First-principles data

crystal & symmetry & theory & result \\
\hline
Ti3Pb2S2 & R-3m & SevenNet-0 (machine-learned potential) & elastic constant C44 26.82 GPa; VRH Poisson's ratio 0.320; polycrystalline longitudinal sound velocity 3.859 km s⁻¹; polycrystalline transverse sound velocity 1.984 km s⁻¹; elastic Debye temperature θD 241.8 K \\
Zr & Fm-3m & PET-MAD-S 1.6 (machine-learned potential) & energy relative to bcc -54.33 meV atom⁻¹ \\